{"compound": "reaction Ni(acac)* + H* → Ni* + Hacac* on Ni/Si-terminated NiSi(010) (axes b < a < c)", "system": "Hacac: acetylacetone (enol), acac: acetylacetonate", "method": "rev-vdW-DF2", "remark": "the saddle is only one stage's, and another may be higher; DFT didn't follow the whole path", "Ni-C distance in the transition state (breaking bond) [Å]": 2.07, "O-H distance in the transition state (forming bond) [Å]": 1.46, "magnitude of the transition state's imaginary frequency (rigid slab) [cm-1]": 972, "net Bader charge on the adsorbate in the transition state [e]": -0.98, "zero-point correction to the forward barrier [eV]": -0.11}